Relaxed structures from a DFT study of N on O's site near the interface of amorphous HfO2 on amorphous InGaZn4O7

They can include metastable forms and reference structures, such as a clean host or a free molecule. Learned potentials proposed many of the starting structures, and made any amorphous part.

A periodic cell (Ga11Hf40In11NO156Zn44, net moment 1 μB), relaxed in r2SCAN:
263
Lattice="11 0 0 0 11 0 0 0 26.5684" pbc="T T T"
O 4.431 8.578 0.127
O 2.941 6.476 0.642
O 10.945 7.125 0.571
In 1.518 2.522 0.833
O 6.79 8.979 0.936
O 9.716 9.507 0.92
Zn 0.127 10.823 1.04
Zn 7.342 7.118 1.132
O 6.17 5.566 1.342
Zn 5.904 1.805 1.431
Zn 2.869 8.392 1.4
O 1.873 10.003 1.377
O 1.298 4.481 1.453
O 5.174 10.981 1.528
In 7.991 10.53 1.609
O 10.874 1.598 2.024
Zn 4.413 6.046 1.962
Zn 3.326 0.073 2.136
Zn 10.164 7.941 2.199
O 7.807 1.458 2.331
O 2.64 1.875 2.475
Zn 5.537 9.15 2.513
O 5.434 3.225 2.637
O 8.91 4.145 2.683
Zn 6.934 4.38 2.71
Ga 9.311 2.38 2.775
O 8.422 7.268 2.802
O 4.213 7.829 2.862
Zn 1.466 5.186 3.201
O 3.449 5.438 3.604
O 7.037 9.97 3.595
Zn 0.991 1.858 3.715
In 3.741 3.234 3.748
O 0.119 6.521 3.657
O 10.263 9.19 3.928
O 3.978 10.599 3.996
In 9.047 5.725 4.134
Zn 5.777 0.258 4.384
O 1.72 3.546 4.434
O 9.967 1.895 4.518
Zn 8.207 8.709 4.471
O 7.1 4.89 4.639
Ga 3.617 7.066 4.597
O 2.189 8.373 4.579
Zn 10.143 10.959 4.729
Ga 0.405 7.967 4.779
O 1.276 0.318 5.094
O 5.013 2.071 5.055
Ga 2.742 10.05 5.173
Zn 6.362 3.369 5.473
O 8.275 7.215 5.684
O 5.056 7.401 5.696
Zn 1.051 4.707 5.915
O 10.053 4.976 5.87
Zn 9.565 3.083 6.107
Zn 6.527 6.156 6.1
O 8.897 10.405 6.112
O 2.385 6.109 6.267
O 6.011 10.856 6.384
Ga 1.184 1.367 6.647
O 0.094 7.948 6.585
O 7.771 2.432 6.735
Zn 5.37 8.995 6.745
Zn 4.677 1.307 6.786
Ga 7.689 0.515 6.943
O 0.468 3.014 6.927
O 5.353 4.521 6.88
O 3.306 9.514 6.885
In 9.468 6.589 7.336
O 2.852 1.147 7.411
Zn 10.202 9.581 7.377
Zn 3.712 5.313 7.481
Zn 1.993 7.675 7.555
O 0.098 0.32 7.712
O 7.634 5.538 7.976
O 6.352 8.354 8.347
In 6.591 3.665 8.416
O 5.238 2.032 8.512
Ga 2.673 10.476 8.472
Zn 0.652 3.9 8.721
O 10.695 5.584 8.733
O 7.704 0.283 8.757
O 3.5 6.916 8.845
O 9.407 8.407 8.759
O 1.464 9.108 8.835
O 2.615 4.164 8.887
Zn 3.322 2.375 9.215
Ga 0.244 0.943 9.451
Zn 4.642 8.374 9.455
Zn 5.754 0.564 9.641
In 6.741 6.475 9.609
O 4.205 10.268 9.597
O 2.048 0.792 9.84
O 10.685 2.617 9.82
In 7.713 9.36 9.809
O 5.356 4.907 10.032
In 10.957 8.962 10.319
Zn 8.283 1.362 10.44
O 7.376 3.127 10.405
O 10.109 10.901 10.4
In 3.301 5.527 10.45
Ga 10.291 5.93 10.468
O 8.439 6.134 10.876
O 6.063 8.016 10.86
O 4.083 2.111 11.043
O 6.914 0 11.109
O 0.552 7.123 11.066
Zn 5.582 3.368 11.365
O 8.952 8.885 11.507
In 3.333 10.998 11.535
Zn 8.422 4.277 11.63
O 10.422 4.563 11.722
Zn 10.771 2.638 11.783
O 1.587 9.804 11.92
O 2.295 4.606 12.074
O 3.722 6.911 12.087
Zn 2.072 7.965 12.169
O 9.087 1.608 12.311
Zn 9.424 10.637 12.272
Zn 2.744 2.677 12.398
Zn 8.31 7.399 12.542
Ga 5.174 7.967 12.583
O 4.725 9.76 12.587
O 1.022 1.823 12.973
Zn 6.394 10.794 12.963
Zn 0.572 5.454 13.067
O 5.141 4.024 13.166
O 6.563 7.045 13.414
O 3.714 0.953 13.464
O 8.174 4.109 13.55
Zn 3.477 5.123 13.622
Zn 1.051 10.872 13.696
O 6.541 1.629 13.799
O 1.4 7.12 13.768
Ga 8.274 2.278 13.885
O 9.561 6.665 13.861
O 10.219 9.973 13.904
Zn 6.477 5.105 13.961
Zn 10.751 8.117 14.34
O 7.185 9.606 14.303
O 2.945 3.217 14.39
O 10.934 4.262 14.619
Zn 4.085 10.277 14.602
Hf 4.802 2.253 14.686
O 4.537 8.219 14.71
O 2.191 9.732 14.87
Hf 1.135 2.69 14.994
O 9.331 1.532 15.198
Hf 9.269 5.247 15.304
O 3.107 5.763 15.445
Hf 2.596 7.723 15.402
Hf 8.77 10.312 15.416
Hf 6.531 7.859 15.533
O 0.987 0.854 15.618
O 7.255 5.897 15.597
O 4.766 0.699 16.023
O 5.089 3.778 16.049
O 8.487 8.338 16.126
O 8.18 3.751 16.21
O 0.662 7.934 16.15
O 7.549 0.461 16.567
O 10.269 9.98 16.689
O 1.84 3.308 16.814
Hf 1.328 10.26 16.875
O 5.384 6.584 17.011
O 5.89 9.114 17.026
Hf 3.374 4.654 17.14
O 9.792 6.002 17.072
Hf 8.738 2.08 17.23
O 2.931 8.78 17.16
Hf 6.601 4.729 17.364
Hf 10.149 7.978 17.501
Hf 5.841 0.083 17.674
O 1.941 0.678 18.11
O 10.249 3.504 18.057
Hf 4.481 7.941 18.184
O 10.147 1.023 18.319
O 7.25 2.881 18.334
O 2.969 6.253 18.348
Hf 0.904 2.291 18.524
O 4.889 4.301 18.501
O 7.689 5.841 18.729
O 0.456 9.282 18.661
O 8.789 8.66 18.933
O 7.469 0.293 19.035
O 4.704 9.903 18.98
O 5.096 1.513 19.214
O 2.302 3.82 19.21
Hf 9.577 5.113 19.163
O 0.179 6.684 19.202
Hf 9.322 10.614 19.593
O 5.609 7.415 19.836
Hf 4.183 3.261 20.087
Hf 1.795 5.674 20.087
Hf 7.198 2.014 20.325
Hf 7.652 7.666 20.27
O 8.641 3.642 20.392
O 0.613 2.007 20.526
Hf 1.108 8.875 20.46
Hf 4.371 0.009 20.579
O 2.692 7.558 20.688
O 2.408 10.377 20.673
O 10.922 4.661 20.763
O 8.961 1.137 20.87
O 8.948 6.385 20.945
O 5.89 3.444 21.112
O 10.841 10.377 21.058
O 3.345 1.721 21.177
O 3.514 4.955 21.238
O 8.326 9.523 21.291
O 6.161 0.547 21.461
Hf 9.997 2.756 21.575
Hf 4.682 7.376 21.686
Hf 1.6 0.82 21.916
O 4.743 9.441 21.867
O 10.95 7.938 22.033
O 6.72 7.957 22.146
O 1.374 5.876 22.346
Hf 10.178 5.902 22.479
O 7.83 2.55 22.69
O 5.725 5.892 22.659
Hf 6.644 10.008 22.668
O 1.664 3.062 22.905
Hf 9.934 9.87 22.892
O 10.834 1.131 23.02
Hf 6.5 4.074 22.987
O 1.439 9.706 23.027
Hf 2.843 4.55 23.147
O 10.274 3.94 23.23
O 3.576 7.381 23.383
O 8.256 5.483 23.46
Hf 1.537 7.668 23.459
O 4.582 3.491 23.63
O 8.29 10.889 23.565
O 2.566 0.838 23.776
O 8.856 8.252 23.778
Hf 7.103 7.086 24.102
O 5.697 0.63 24.286
Hf 0.415 2.509 24.546
O 10.949 6.734 24.493
O 6.102 8.917 24.476
Hf 7.722 1.503 24.644
O 2.43 5.686 24.812
O 10.697 9.736 24.84
Hf 4.072 1.904 24.91
Zn 9.063 4.188 24.926
O 7.122 3.575 24.986
Hf 1.789 10.424 25.033
O 9.478 2.134 25.173
O 5.596 6.13 25.261
O 2.101 8.402 25.292
O 2.33 2.969 25.5
Hf 3.898 7.156 25.461
Hf 9.838 8.102 25.667
O 10.908 4.166 25.755
N 3.648 0.032 25.886
O 8.172 7.007 25.924
O 0.781 0.94 26.041
Hf 5.599 10.171 26.059
O 7.286 0.417 26.342
Zn 5.892 4.435 26.293
Hf 1.077 5.666 26.394
O 5.04 2.685 26.459

A periodic cell (Ga11Hf40In11NO156Zn44, charge +1), relaxed in r2SCAN:
263
Lattice="11 0 0 0 11 0 0 0 26.5684" pbc="T T T"
O 2.954 6.433 0.59
O 10.925 7.112 0.58
In 1.524 2.545 0.803
O 4.45 0.185 0.916
O 9.61 9.506 0.937
Zn 10.963 10.882 0.981
Zn 7.255 7.196 1.14
O 6.545 9.1 1.058
O 1.75 9.943 1.125
Zn 5.876 1.818 1.202
Zn 2.862 8.368 1.274
O 1.3 4.492 1.42
O 6.138 5.584 1.356
In 7.925 10.52 1.661
Zn 4.356 5.996 1.944
O 10.793 1.611 2.002
Zn 10.113 7.924 2.194
Zn 3.012 10.972 2.227
O 7.72 1.408 2.452
O 2.541 1.843 2.491
O 5.405 3.093 2.574
O 8.838 4.124 2.685
Zn 6.854 4.328 2.695
Ga 9.24 2.361 2.792
O 8.351 7.312 2.797
O 4.083 7.788 2.807
Zn 5.52 8.959 2.788
Zn 1.415 5.183 3.173
O 3.429 5.395 3.587
O 0.073 6.527 3.635
O 6.943 9.957 3.643
Zn 0.901 1.912 3.704
In 3.707 3.205 3.701
O 10.238 9.201 3.921
O 4.002 10.533 3.873
In 8.97 5.736 4.113
Zn 5.767 0.347 4.387
O 1.683 3.566 4.407
O 9.953 1.889 4.528
O 7.022 4.892 4.606
Ga 3.531 7.003 4.628
O 2.159 8.384 4.565
Zn 8.216 8.782 4.575
Zn 10.165 10.961 4.744
Ga 0.376 7.967 4.762
O 1.308 0.325 5.064
O 4.96 2.082 5.055
Ga 2.765 10.046 5.141
Zn 6.332 3.374 5.493
O 5.05 7.44 5.587
O 8.236 7.205 5.682
O 10.019 4.981 5.837
Zn 1.018 4.717 5.886
Zn 9.547 3.091 6.114
Zn 6.479 6.165 6.081
O 8.868 10.365 6.08
O 2.397 6.116 6.216
O 5.997 10.87 6.359
Ga 1.182 1.377 6.623
O 0.076 7.926 6.567
O 7.753 2.424 6.711
Zn 5.365 8.989 6.727
Zn 4.667 1.307 6.801
O 3.339 9.549 6.845
Ga 7.681 0.505 6.929
O 0.464 3.028 6.903
O 5.339 4.538 6.88
In 9.444 6.578 7.329
O 2.837 1.157 7.403
Zn 10.215 9.574 7.38
Zn 3.686 5.294 7.493
Zn 1.956 7.655 7.56
O 0.05 0.349 7.663
O 7.629 5.52 7.976
O 6.34 8.338 8.316
In 6.578 3.667 8.425
O 5.232 2.033 8.512
Ga 2.68 10.479 8.453
O 7.698 0.273 8.738
Zn 0.642 3.891 8.711
O 10.703 5.585 8.71
O 9.4 8.398 8.742
O 3.467 6.914 8.821
O 1.429 9.136 8.769
O 2.607 4.162 8.878
Zn 3.307 2.37 9.222
Ga 0.236 0.933 9.419
Zn 4.644 8.357 9.438
Zn 5.751 0.561 9.641
In 6.755 6.462 9.613
O 4.202 10.254 9.58
O 2.039 0.78 9.82
O 10.683 2.605 9.806
In 7.713 9.351 9.797
O 5.351 4.901 10.023
In 10.962 8.954 10.313
Zn 8.286 1.353 10.436
O 7.378 3.119 10.404
In 3.296 5.525 10.449
O 10.105 10.889 10.371
Ga 10.309 5.918 10.455
O 6.075 8.014 10.837
O 8.457 6.118 10.87
O 4.089 2.09 11.033
O 0.582 7.113 11.028
O 6.919 10.99 11.095
Zn 5.586 3.357 11.364
O 8.965 8.87 11.492
In 3.341 10.98 11.529
Zn 8.444 4.26 11.628
O 10.446 4.548 11.706
Zn 10.788 2.618 11.772
O 1.592 9.789 11.897
O 2.317 4.59 12.077
O 3.734 6.916 12.054
Zn 2.08 7.954 12.165
O 9.104 1.59 12.304
Zn 9.438 10.622 12.259
Zn 2.761 2.656 12.399
Zn 8.336 7.386 12.539
Ga 5.191 7.952 12.572
O 4.74 9.744 12.575
O 1.039 1.801 12.964
Zn 6.409 10.778 12.955
Zn 0.588 5.427 13.066
O 5.159 4.004 13.167
O 6.581 7.024 13.395
O 3.739 0.933 13.457
O 8.2 4.086 13.548
Zn 3.493 5.087 13.633
Zn 1.064 10.85 13.691
O 6.566 1.609 13.796
O 1.419 7.095 13.76
Ga 8.301 2.257 13.889
O 9.583 6.642 13.855
O 10.236 9.952 13.888
Zn 6.502 5.085 13.95
Zn 10.77 8.095 14.337
O 7.209 9.583 14.287
O 2.966 3.19 14.39
O 10.957 4.239 14.613
Zn 4.102 10.253 14.593
Hf 4.827 2.227 14.685
O 4.556 8.193 14.699
O 2.21 9.701 14.855
Hf 1.151 2.662 14.988
O 9.364 1.514 15.2
Hf 9.291 5.22 15.3
O 3.133 5.736 15.449
Hf 2.616 7.693 15.394
Hf 8.791 10.297 15.401
Hf 6.554 7.837 15.518
O 1.016 0.824 15.611
O 7.281 5.873 15.586
O 4.787 0.674 16.022
O 5.122 3.751 16.056
O 0.683 7.912 16.148
O 8.507 8.317 16.116
O 8.21 3.724 16.219
O 7.563 0.453 16.543
O 10.29 9.957 16.669
O 1.866 3.27 16.804
Hf 1.351 10.231 16.861
O 5.426 6.569 17.007
O 5.915 9.099 17.01
Hf 3.405 4.612 17.139
O 9.812 5.977 17.073
Hf 8.762 2.046 17.248
O 2.951 8.752 17.153
Hf 6.631 4.716 17.364
Hf 10.16 7.963 17.486
Hf 5.871 0.067 17.662
O 1.994 0.63 18.103
O 10.287 3.47 18.076
Hf 4.512 7.926 18.168
O 10.203 0.995 18.309
O 3.001 6.224 18.335
O 7.306 2.908 18.364
Hf 0.958 2.243 18.513
O 4.927 4.286 18.507
O 7.728 5.852 18.75
O 0.454 9.276 18.66
O 8.805 8.658 18.925
O 7.547 0.333 19.003
O 4.744 9.881 18.974
O 5.117 1.493 19.198
O 2.358 3.783 19.181
Hf 9.63 5.088 19.157
O 0.218 6.667 19.198
Hf 9.378 10.6 19.604
O 5.63 7.39 19.824
Hf 4.22 3.221 20.081
Hf 1.848 5.65 20.057
Hf 7.688 7.6 20.217
Hf 7.263 2.026 20.333
O 8.701 3.641 20.443
Hf 1.139 8.842 20.44
O 0.715 1.933 20.52
Hf 4.416 10.989 20.575
O 10.999 4.615 20.731
O 2.737 7.528 20.679
O 2.463 10.321 20.736
O 9.028 1.145 20.877
O 9.009 6.362 20.939
O 5.93 3.45 21.099
O 10.911 10.359 21.071
O 3.415 1.68 21.24
O 3.507 4.883 21.244
O 8.416 9.542 21.301
O 6.227 0.53 21.413
Hf 10.128 2.733 21.533
Hf 4.724 7.403 21.675
O 4.823 9.438 21.864
Hf 1.665 0.757 21.994
O 0.003 7.918 22.018
O 6.8 7.944 22.095
O 1.392 5.848 22.343
Hf 10.214 5.882 22.473
Hf 6.761 10.001 22.593
O 7.775 2.504 22.728
O 5.755 5.922 22.65
O 1.667 2.929 22.882
Hf 10.024 9.885 22.923
O 10.853 1.09 23.028
Hf 6.503 4.091 22.977
Hf 2.799 4.472 23.12
O 1.391 9.701 23.133
O 10.3 3.905 23.212
O 3.601 7.444 23.379
O 8.301 5.486 23.477
Hf 1.56 7.655 23.457
O 4.595 3.53 23.599
O 8.337 10.867 23.627
O 8.94 8.244 23.765
O 2.63 0.692 23.912
Hf 7.162 7.109 24.064
O 5.726 0.643 24.25
O 6.198 8.942 24.402
O 10.957 6.709 24.492
Hf 7.704 1.523 24.6
Hf 0.384 2.48 24.553
Hf 4.075 1.916 24.844
O 2.431 5.665 24.755
Zn 9.071 4.174 24.921
O 7.14 3.598 24.988
O 10.722 9.785 24.956
O 9.462 2.102 25.2
O 5.662 6.156 25.235
O 2.042 8.313 25.333
Hf 1.829 10.364 25.255
O 2.3 2.983 25.426
Hf 3.914 7.072 25.399
O 10.894 4.164 25.748
Hf 9.862 8.111 25.668
Hf 5.592 10.153 25.925
O 8.114 7.175 25.963
N 3.764 0.245 26.146
O 0.782 0.969 26.074
Zn 5.914 4.487 26.27
Hf 1.069 5.68 26.346
O 4.967 2.815 26.377
O 7.096 0.545 26.473
O 4.365 8.613 26.498

A periodic cell (Ga11Hf40In11NO156Zn44, charge +1), relaxed in r2SCAN:
263
Lattice="11 0 0 0 11 0 0 0 26.5684" pbc="T T T"
O 3.069 6.731 0.61
O 10.935 7.086 0.608
In 2.756 3 0.752
O 6.452 8.938 0.972
O 9.598 9.453 0.954
Zn 0.015 10.858 1.001
O 4.998 0.176 1.146
Zn 7.306 7.145 1.152
O 1.707 9.861 1.207
O 1.6 4.603 1.295
O 6.137 5.596 1.369
Zn 5.74 1.917 1.497
Zn 2.583 8.302 1.703
In 7.919 10.484 1.689
Zn 3.126 0.175 1.771
Zn 4.382 6.04 2.017
O 10.495 1.251 2.218
Zn 10.104 7.92 2.214
O 7.486 1.43 2.456
O 2.616 1.938 2.576
O 5.148 3.378 2.58
O 8.764 4.076 2.712
Zn 6.793 4.369 2.743
Zn 5.339 9.221 2.679
O 8.36 7.274 2.807
Ga 9.074 2.292 2.884
O 4.087 7.816 2.876
Zn 1.387 5.193 3.103
Zn 0.855 1.928 3.482
O 3.367 5.452 3.649
O 0.072 6.525 3.634
O 6.965 9.939 3.573
O 4.019 10.568 3.741
In 3.617 3.27 3.945
O 10.218 9.19 3.93
In 8.943 5.721 4.126
Zn 5.777 0.363 4.328
O 1.523 3.603 4.359
O 2.135 8.422 4.539
O 9.805 1.926 4.609
O 6.991 4.905 4.643
Zn 8.2 8.786 4.572
Zn 10.169 0.005 4.654
Ga 3.497 7.033 4.7
Ga 0.359 7.975 4.771
O 1.298 0.396 4.99
Ga 2.768 10.13 5.011
O 4.976 2.095 5.069
Zn 6.338 3.384 5.548
O 8.195 7.224 5.692
O 4.991 7.427 5.691
Zn 0.945 4.748 5.871
O 9.964 5.013 5.864
O 8.876 10.392 6.044
Zn 6.453 6.183 6.116
Zn 9.515 3.118 6.152
O 2.338 6.122 6.256
O 6.032 10.886 6.299
Ga 1.155 1.414 6.562
O 0.045 7.922 6.57
Zn 5.349 9.035 6.718
O 3.385 9.733 6.74
Zn 4.649 1.243 6.794
O 7.722 2.453 6.773
Ga 7.697 0.523 6.912
O 0.437 3.057 6.91
O 5.299 4.535 6.9
In 9.402 6.601 7.338
Zn 10.191 9.598 7.338
O 2.804 1.256 7.387
Zn 3.66 5.308 7.517
O 0.072 0.352 7.634
Zn 1.843 7.567 7.633
O 7.596 5.526 7.984
O 6.326 8.357 8.312
In 6.548 3.657 8.442
Ga 2.667 10.508 8.383
O 5.213 2.013 8.504
O 7.698 0.271 8.723
Zn 0.631 3.909 8.709
O 10.711 5.624 8.705
O 9.399 8.423 8.728
O 1.452 9.134 8.738
O 3.438 6.91 8.847
O 2.59 4.175 8.904
Zn 3.29 2.371 9.199
Ga 0.233 0.947 9.386
Zn 4.621 8.363 9.414
O 4.184 10.26 9.539
Zn 5.745 0.547 9.621
In 6.73 6.462 9.623
O 2.03 0.768 9.796
O 10.677 2.613 9.801
In 7.706 9.352 9.782
O 5.339 4.895 10.043
In 10.971 8.974 10.283
Zn 8.278 1.346 10.423
O 7.363 3.111 10.413
O 10.112 10.899 10.355
In 3.288 5.516 10.474
Ga 10.306 5.933 10.455
O 6.048 8.015 10.83
O 8.451 6.123 10.863
O 4.06 2.092 11.03
O 0.578 7.135 11.015
O 6.906 10.987 11.084
Zn 5.571 3.337 11.373
O 8.958 8.879 11.481
In 3.333 10.98 11.5
Zn 8.442 4.261 11.613
O 10.444 4.554 11.698
Zn 10.788 2.616 11.765
O 1.589 9.793 11.897
O 2.303 4.584 12.103
O 3.722 6.905 12.08
Zn 2.069 7.955 12.164
Zn 9.452 10.621 12.249
O 9.1 1.585 12.289
Zn 2.749 2.646 12.411
Zn 8.331 7.395 12.529
Ga 5.181 7.95 12.565
O 4.725 9.741 12.568
Zn 6.402 10.767 12.945
O 1.022 1.803 12.983
Zn 0.587 5.415 13.071
O 5.149 3.994 13.176
O 6.577 7.03 13.389
O 3.731 0.93 13.458
O 8.193 4.082 13.536
Zn 3.486 5.077 13.654
Zn 1.062 10.853 13.694
O 6.555 1.599 13.792
O 9.575 6.641 13.842
O 1.41 7.093 13.76
Ga 8.287 2.248 13.864
Zn 6.495 5.09 13.929
O 10.232 9.949 13.891
Zn 10.763 8.091 14.334
O 7.189 9.586 14.302
O 2.962 3.181 14.405
O 10.948 4.234 14.621
Zn 4.096 10.253 14.588
Hf 4.821 2.214 14.693
O 4.552 8.195 14.706
O 2.203 9.71 14.869
Hf 1.15 2.664 15.01
O 9.335 1.497 15.183
Hf 9.275 5.22 15.282
Hf 2.614 7.691 15.39
Hf 8.785 10.28 15.408
O 3.118 5.732 15.473
Hf 6.544 7.831 15.523
O 0.994 0.829 15.641
O 7.258 5.864 15.579
O 4.799 0.663 16.033
O 5.108 3.742 16.065
O 0.68 7.908 16.145
O 8.505 8.297 16.103
O 8.197 3.722 16.206
O 7.586 0.416 16.598
O 10.283 9.941 16.685
O 1.875 3.265 16.83
Hf 1.337 10.213 16.867
O 5.408 6.544 17.022
O 5.916 9.073 17.039
O 9.793 5.959 17.059
Hf 8.779 2.048 17.215
Hf 3.402 4.614 17.167
O 2.943 8.724 17.161
Hf 6.616 4.686 17.35
Hf 10.16 7.932 17.487
Hf 5.871 0.04 17.687
O 10.291 3.45 18.04
O 1.971 0.605 18.126
Hf 4.501 7.904 18.187
O 10.166 0.979 18.331
O 7.294 2.837 18.334
O 3.004 6.209 18.39
Hf 0.945 2.223 18.526
O 4.926 4.254 18.522
O 7.715 5.812 18.74
O 0.45 9.24 18.681
O 8.801 8.61 18.912
O 4.715 9.872 18.99
O 7.491 0.227 19.078
Hf 9.626 5.052 19.146
O 2.349 3.762 19.226
O 0.205 6.593 19.175
O 5.154 1.476 19.26
Hf 9.363 10.561 19.608
O 5.599 7.335 19.853
Hf 4.218 3.233 20.124
Hf 1.826 5.616 20.099
Hf 7.672 7.54 20.196
Hf 7.24 1.975 20.317
O 8.69 3.574 20.407
O 0.658 1.908 20.519
Hf 1.141 8.85 20.469
Hf 4.429 10.973 20.613
O 10.966 4.584 20.747
O 2.691 7.491 20.756
O 2.475 10.31 20.791
O 8.989 1.091 20.906
O 8.981 6.301 20.927
O 5.961 3.448 21.125
O 10.89 10.346 21.106
O 3.398 1.68 21.214
O 3.536 4.882 21.298
O 8.391 9.455 21.258
O 6.204 0.548 21.548
Hf 10.078 2.699 21.566
Hf 4.718 7.322 21.722
O 4.917 9.37 21.798
Hf 1.647 0.787 21.991
O 0.002 7.859 21.978
O 6.819 7.798 22.117
O 1.384 5.758 22.369
Hf 10.188 5.851 22.469
Hf 6.837 9.888 22.523
O 7.868 2.554 22.802
O 1.626 2.897 22.823
O 5.641 5.885 22.883
Hf 6.517 4.062 22.997
Hf 10.053 9.939 23.002
O 10.859 1.101 23.089
O 10.277 3.904 23.236
Hf 2.787 4.43 23.211
O 1.343 9.658 23.163
Hf 1.542 7.584 23.4
O 3.586 7.674 23.383
O 8.256 5.488 23.488
O 8.315 10.927 23.55
O 4.59 3.422 23.584
O 2.765 0.607 23.802
O 8.941 8.332 23.818
Hf 7.147 7.118 24.157
O 10.895 6.679 24.429
O 6.3 9.011 24.415
O 5.659 0.808 24.649
Hf 0.389 2.615 24.588
Hf 7.808 1.522 24.667
O 2.55 5.844 24.722
Hf 3.988 1.894 24.783
Zn 9.034 4.266 24.991
O 10.722 9.903 25.035
O 7.083 3.608 25.069
O 2.309 3.328 25.155
Hf 1.925 10.24 25.207
O 9.528 2.144 25.303
O 5.586 6.427 25.423
Hf 3.857 7.416 25.404
O 1.754 8.165 25.356
O 10.863 4.312 25.731
Hf 9.913 8.145 25.689
O 3.885 9.44 25.742
O 1.114 1.032 26.037
O 8.203 7.106 25.974
Hf 5.784 10.211 26.029
O 7.509 0.312 26.347
Zn 5.851 4.593 26.264
Hf 1.106 5.78 26.254
N 2.616 1.006 26.393
O 4.731 2.945 26.502
